Formula, Space group, System, Method, Remark, Result
Al3 Cu2, P-3m1, "free-standing 0.82 nm thick (11-20) film, thickness of 4 atomic planes", r2SCAN meta-GGA, -, relaxed interlayer distance between layers 1 and 2 from the top 2.087 Å; relaxed interlayer distance between layers 2 and 3 from the top 2.099 Å; relaxed interlayer distance between layers 3 and 4 from the top 2.087 Å
diamond cubic Si, -, "pair made of Cl at an interstitial site and substitutional Bi, spin state with total moment 1 μB for defect charge +1 and 0 μB for defect charge 0", r2SCAN meta-GGA, "it has rearranged away from the named sites; one charge is never the lowest (negative U); the pair isn't bound at some charges; such barriers missed their lab check, and real ones can be far lower", "Marcus activation energy for electron capture by the defect in charge state +1 0.44 eV; classical thermal barrier for hole capture from the 1D configuration-coordinate model, starting charge state 0 0.08 eV; Marcus barrier for hole capture in charge state 0 0.03 eV"
Hf1 O2, Pca2_1, "pair made of an O interstitial and an O interstitial, charge -1, spin 1/2, about C1 symmetry, nucleus: Hf with 7 O at 2.05 to 2.24 Å, 2.05 Å from the atom with the most spin", DD-PBE0 on HSE06 geometries, this charge is never the stable one; the electron may be partly the host's own; the isotropic part lacks core polarization, ¹⁷⁷Hf isotropic hyperfine parameter a_iso -11.9 MHz; ¹⁷⁷Hf anisotropic hyperfine parameter b (A∥ = a + 2b) -0.43 MHz
bare molybdenum (110) substrate, -, "band of the C-H stretch of CH3 bonded to three Mo (the higher in wavenumber of 2 such; one mode per cell) at the reacting site after the step Pt(MeCp)Me3 → Pt(MeCp)Me2* + Me*, 1.1 nm² per periodic cell", r2SCAN+rVV10, "other bonds also changed, which the equation doesn't show; the product may have lower forms", mean internuclear distance r of the bonds taking part in the stretch 1.101 Å; axial component of the bond's Cartesian interatomic force constant 27.7 eV/Å²
amorphous gallium-zinc oxide (1:1 Ga:Zn), -, "O atom (bonded to 2 Ga and 1 Zn; 3.17 Å from the defect) at an O vacancy holding two H (charge 0; as two H on metals; the missing O was bonded to 2 Ga and 1 Zn; nearest metals Ga at 1.8 Å, Zn at 2.0 Å, Zn at 3.0 Å, Zn at 3.1 Å and Ga at 3.2 Å)", HSE06 on r2SCAN geometries, such values missed their lab check; a learned potential made the glass; includes a lasting rearrangement of the glass, ¹⁷O C_Q 4.79 MHz
Ga1 N1, P6_3mc, "Cu on Ga's site at the perfect basal screw dislocation, Burgers vector 1/3⟨11-20⟩, line along ⟨11-20⟩, core structure: shuffle set, in the middle of a six-membered ring, one defect per 12.7 Å of line", r2SCAN meta-GGA, -, "d_NN(Cu), bulk, q = -1 1.96 Å; Löwdin charge of Cu in the bulk, charge state -1 1.22 e; m_Hirshfeld(Cu) in the bulk, q = -1 0.61 μ_B"
N4 Si3, P6_3/m, "cleavage on the (11-21) plane, β-Si3N4-type, cleavage through a 0.52 Å gap between atomic layers, both surfaces Si-terminated", r2SCAN meta-GGA, -, unrelaxed E_sep (opening δ = 0.15 Å) 0.314 J m-2; unrelaxed E_sep (opening δ = 0.3 Å) 1.054 J m-2; unrelaxed E_sep (opening δ = 0.45 Å) 2.000 J m-2; unrelaxed E_sep (opening δ = 0.56 Å) 2.745 J m-2; unrelaxed E_sep (opening δ = 0.6 Å) 3.017 J m-2; unrelaxed E_sep (opening δ = 0.8 Å) 4.343 J m-2
amorphous InGaZnO4 of low density (4.75 g/cm³), -, O atom (of those within 4 Å) whose 1s level changes most at an O vacancy (charge 0), r2SCAN with a full core hole, such values missed their lab check; a learned potential made the glass; some sites aren't minima in HSE06; some sites include a lasting rearrangement of the glass, "mean O K-edge absorption onset over 32 sites (cross-section threshold 0.25 Mb, 1 eV broadening, calibrated to the measured ZnO peak) 531.38 eV; lowest O K-edge XAS onset energy among 32 sites (at a cross section of 0.25 Mb, broadened by 1 eV, aligned to the experimental ZnO peak) 530.36 eV; 32-site maximum of the O K-shell photoabsorption threshold E_th (0.25 Mb crossing, 1 eV smearing, calibrated to the experimental ZnO peak position) 532.58 eV; SD (1σ) of the O K-edge XANES onset energy over 32 sites 0.49 eV; mean O K-edge absorption threshold energy over the 5 sites coordinated to 2 In and 1 Ga (defined at 0.25 Mb, 1 eV broadening, energy axis calibrated on the measured ZnO peak) 531.56 eV; mean O K-edge absorption threshold energy over the 5 sites coordinated to 2 In and 1 Zn (defined at 0.25 Mb, 1 eV broadening, energy axis calibrated on the measured ZnO peak) 530.97 eV"
bare Ir(111) slab, -, "surface Ir atom (bonded to 9 Ir, and to N and Ti of the adsorbate; 0.2 Å above the adsorbate-free surface's top heavy atom; one of 2 alike) beside the adsorbed product of the step Ti(NMe2)4 → Ti(NMe2)3* + NMe2*, adsorption density 0.98 nm⁻²", r2SCAN on r2SCAN+rVV10 geometries, the product may have lower forms, "ground-state Bader charge of Ir 0.01 e; Bader charge on core-ionised Ir, counting the hole's positive charge -0.14 e"
gaseous AlH(AsH3), -, name: (arsine)hydridoaluminium, binary-encounter-Bethe (BEB) theory on G0W0 levels//ωB97X-D3(BJ), this method missed its lab check, maximum of the total ionization cross section σ_ion(E) for electron collisions 10.7 Å²
C1 W1, P-6m2, "WC structure, (10-10) biaxial tension, equal in-plane strains, zero out-of-plane normal stress", r2SCAN meta-GGA, past the first instability in r2SCAN, length of the most stretched W–C bond at 12% biaxial strain 2.419 Å; length of the most stretched W–C bond at 14% biaxial strain 2.462 Å; length of the most stretched W–C bond at 16% biaxial strain 2.511 Å; length of the most stretched W–C bond at 17% biaxial strain 2.535 Å; length of the most stretched W–C bond at 18% biaxial strain 2.566 Å
reactant complex of the gas-phase oxidative addition Rh(C2H4)Cp + H2S → RhH(C2H4)Cp(SH), -, calculated as a singlet, ωB97M-V//ωB97X-D3(BJ), not checked against measurements, enthalpy change from the free reactants at 298 K -103.2 kJ/mol
Ru, P6_3/mmc, "adsorbed atomic B on the (0001) surface, unreconstructed, with the B step (close-packed, with a triangular microfacet), on the vicinal (01-19) surface with terraces 10.5 Å wide on average, between A and B steps in turn, one B per 8.1 Å of step, with B in the terrace's middle, in an fcc hollow, bonded to 3 Ru of the terrace", DFT (PBEsol), not checked against measurements; on a coarse k-mesh; may be a saddle, energy relative to the most stable mid-terrace site 0.51 eV
the aqueous cleavage of the Si-C bond of Si(OH)3-CH3 (a cluster model of a low-k organosilicate) by HF2⁻, -, "2 further explicit waters, etchant at 1 mol/L, associative path", ωB97M-V/SMD//B3LYP-D4, this method missed its lab check; the change with temperature is unreliable, Gibbs free energy barrier at 80 °C (largest rise from the reactants or any preceding minimum) 159.3 kJ/mol; log10 of the Eyring rate constant per bond (s⁻¹) at 80 °C and 1 M etchant -10.7
the reaction SiH3N(CH3)2* → SiH2N(CH3)2* + H* on Sc/Si-terminated ScSi(010) (axes c < a < b), -, -, harmonic transition-state theory on rev-vdW-DF2, "this method missed its lab check on barriers; no saddle, as the path falls straight to the products", "log10(k_f/s⁻¹) at 200 °C 12.5; log10(k_f/s⁻¹) at 300 °C 12.6; log10(k_f/s⁻¹) at 400 °C 12.7; log10 of the reverse rate constant in s⁻¹ at 300 °C, per site at unit coverages 9.8; log10 of the reaction probability per gas-surface collision at 300 °C 0.0"
w-AlN, -, "pair made of an Y dopant on an Al site and a Ga dopant on an Al site, charge +1, spin 1/2, about C1 symmetry, nucleus: Al with 4 N at 1.85 to 1.90 Å, 5.23 Å from the atom with the most spin", HSE06 hybrid DFT, -, ²⁷Al quadrupolar coupling constant 2.43 MHz; EFG asymmetry parameter η 0.59; atomic spin population (Voronoi partitioning) 0.000 electrons
H-passivated diamond(111) with a single H on each top-layer C, -, "gain peak (mostly the C-H stretch of CH bonded to three C; the higher in wavenumber of 2 such) in the infrared difference spectrum (after less before, reacting groups only, field normal to the surface, 20 cm-1 line width) of the step C-H* + Hf(NMe2)4 → C-Hf(NMe2)3* + HNMe2, 0.9 nm² per periodic cell", r2SCAN+rVV10, the product may have lower forms, harmonic frequency ω 3011 cm-1
Pt(CH3)3Cp adsorbed on Si-terminated PtSi(011) (axes b < a < c) precovered with 5.7 I per nm², -, 1.58 nm² cell, optB88-vdW//rev-vdW-DF2, the same calculation in rev-vdW-DF2 missed its lab check on clean surfaces, formation energy (against Pt(CH3)3Cp(g)) -0.59 eV
B-Nb2O5, C2/c, B on Nb's site, r2SCAN with HSE06 band edges, a further charge may be stable, most positive stable charge state 3 e; lowest value of q among the stable charge states -2 e
zirconium solute at the Σ7 CSL symmetric tilt boundary (321)[-111] in fcc rhodium, -, solute coverage of one atom per 0.81 nm², RPBE, the same calculation in r2SCAN missed its lab check, "solute binding energy at the most stable site relative to a substitutional site in bulk Rh, negative if bound -0.38 eV"
Al1 Ru1, Pm-3m, Nb dopant on an Al site, RPBE on r2SCAN geometries, not checked against measurements, "Nb impurity formation energy, referenced to bulk Nb and bulk Al -0.15 eV"
non-crystalline In–Ga–Zn oxide with [In]:[Ga]:[Zn] = 1:1:2, -, "O atom (neighbours Zn at 1.87 Å (which has 3 O), Zn at 1.94 Å (4 O), Zn at 1.94 Å (5 O); 3.26 Å from the defect) at an O vacancy holding one H (charge -1; as H on metal; the missing O was bonded to 2 In and 2 Zn; nearest metals Zn at 1.7 Å, Zn at 2.0 Å, In at 2.1 Å, In at 2.1 Å and In at 3.1 Å)", r2SCAN ΔSCF, "not checked against measurements; a learned potential made the glass; it may ionize in a larger cell; metals trap two of the electrons, and in HSE06 such forms are almost never as stable as charge +1; without the cell's charged background, about 0.2 eV higher per unit of positive charge", XPS chemical shift ΔE_b of the O 1s level relative to its mean in the defect-free film -1.05 eV
deposition of NiAl(s) from 3 Al(CH3)3(g) and one NiCl2(g) with release of 2 Al(CH3)2Cl(g) and 5 CH3(g), -, -, CCSD(T) with measured sublimation enthalpies and rev-vdW-DF2's formation energy of the solid, -, Δ_rH(298 K) 3.52 eV
clean β-Ga2O3(010) slab, -, "ordered monolayer of the sulfonic acid C8H18O3S (R-SO3H → RSO3* + H*, R = octyl, H* on a surface anion)", BEEF-vdW on rev-vdW-DF2 geometries, "not checked against measurements; the uncoated surface has a lower, rebuilt form; a small difference, which magnifies errors", energy change per molecule added on taking the packing density from 1.46 to 2.91 per nm² (negative if energy is released) -2.5 eV; energy change per molecule added on taking the packing density from 2.91 to 4.37 per nm² (negative if energy is released) -2.1 eV
zircon-type ZrSiO4, -, "pair made of a missing Zr atom and a P dopant on a Si site, charge 0, spin 1/2, about C1 symmetry, nucleus: Si with 4 O at 1.63 Å, 3.46 Å from the atom with the most spin", PBEsol on HSE06 geometries, this charge is never the stable one; the isotropic part lacks core polarization, isotropic part of the ²⁹Si hyperfine tensor 1.68 MHz; ²⁹Si anisotropic hyperfine parameter b (with A∥ = a + 2b) -0.29 MHz
polar orthorhombic (Pca21) Hf0.5Zr0.5O2 with Zn on 3.12% of the cation sites and W on 3.12% of the cation sites, -, "stress-free, one quasi-random Hf15Zr15ZnWO64 cell, uniform polarization reversal with oxygen crossing the cation planes, through Pbcm", DFT (PBEsol), not checked against measurements, "energy barrier to polarisation reversal, ΔE_b 147.5 meV per formula unit; ΔE between final and initial polarization states, E_final − E_initial, with dopants kept on their original sites 0.2 meV per formula unit; P_s = ΔP/2 along the c axis 68.4 μC cm⁻²"
Hf1 O4 Si1, I4_1/amd, "pair made of a Ti dopant on a Hf site and a F dopant on an O site, charge 0, spin 1/2, about Cs symmetry, nucleus: Ti with 7 O at 2.01 to 2.33 Å, part of the defect and with the most spin", PBEsol on HSE06 geometries, "not checked against measurements; the sign means little, as η is near 1", e²qQ/h of ⁴⁷Ti -35.4 MHz
substitutional Ag on Al sites at the (112)[1-10] symmetric tilt grain boundary of θ-phase CuAl2, -, "most stable solute configuration, Γ = 1/0.83 atoms/nm²", r2SCAN meta-GGA, -, shortest Ag–Cu interatomic distance involving the solute 2.66 Å; shortest Ag–Al interatomic distance involving the solute 2.70 Å; site volume of the Ag solute from Voronoi tessellation 16.3 Å^3
Hf1 O4 Zr1, Pc, "pair made of a Ta dopant on a Hf site and a F dopant on an O site, polar o-phase, (001) planes stacked Hf/Zr/Hf/Zr, q = -2, O site with 2 × d(Hf–O) of 2.13–2.25 Å and 2 × d(Zr–O) of 2.13–2.26 Å", r2SCAN meta-GGA, "such values missed their lab check, which had only other elements", "initial-state chemical shift of the zirconium 3d binding energy for one atom 2.8 Å from the centre of the defect, referenced to the perfect lattice -0.21 eV; initial-state chemical shift of the zirconium 3d binding energy for one atom 3.0 Å from the centre of the defect, referenced to the perfect lattice -0.14 eV; initial-state chemical shift of the zirconium 3d binding energy for one atom 3.4 Å from the centre of the defect, referenced to the perfect lattice -1.02 eV; initial-state chemical shift of the zirconium 3d binding energy for one atom 4.4 Å from the centre of the defect, referenced to the perfect lattice -0.87 eV"
Ag_Ni defect 1.6 Å beneath the Ni/Si-terminated (010) surface of NiSi, -, "crystal axes b, a, c in order of increasing length", BEEF-vdW on rescaled rev-vdW-DF2 geometries, "the same calculation in rev-vdW-DF2 missed its lab check on pure metals; metastable, as the impurity lies lower away from the site", "formation energy of substitutional Ag on the Ni site, referenced to solid Ag and ferromagnetic solid Ni 2.39 eV; segregation energy relative to the equivalent site 5.0 Å below the surface (negative if this site is favored) -0.11 eV"
"heavily tellurium-doped BAs (F-43m, 1.1×10²¹ dopant atoms/cm³ on 3.12% of the arsenic sites)", -, "periodically repeated neutral dopants, lattice constants fixed at the undoped r2SCAN values, no SOC", r2SCAN meta-GGA, the same calculation in HSE06 missed its lab check, E_F relative to the VB edge 1.617 eV; optical (conductivity) effective mass of electrons 0.377 m_e; unscreened plasma energy ħω_p 2.04 eV
zinc-blende GaAs, -, "Ag dopant on a Ga site, charge -1, spin 1/2, about C1 symmetry, nucleus: As with 4 Ga at 2.45 to 2.47 Å, 3.95 Å from the atom with the most spin", PBEsol on HSE06 geometries, "sensitive to the k-mesh; rough, as it's sensitive to the k-mesh", ⁷⁵As nuclear quadrupole coupling constant -6.35 MHz